DFT results

Co$_{4}$Ni [Immm]
functional: PBEsol
bulk modulus K: 241 GPa